Crystal	Space group	Case	Method	Defect's formation energy in mid-gap, under the growth that favours it [eV]
Ge4SeS3	P-1	Ag on Ge's site	the study of a defect (r2SCAN+rVV10, against HSE06's band edges)	0.14
BaSiO3	R-3m	N on O's site	the study of a defect (r2SCAN, against HSE06's band edges)	1.24
AlPSeZn	R3m	Cu at the Al position	the study of a defect (r2SCAN, against HSE06's band edges, with one trapped carrier's self-interaction removed)	1.36
c-N4Zr3	-	S at the N position	the study of a defect (r2SCAN, against HSE06's band edges)	3.06